Q: What does r2SCAN give for AlClF₄ (space group P2₁/c)?
A: The crystallographic density Dx is 2.80 g/cm3, the E_hull (compound itself excluded from the hull) is 115 meV per atom and the cohesive energy (E_coh) is 4.03 eV atom⁻¹.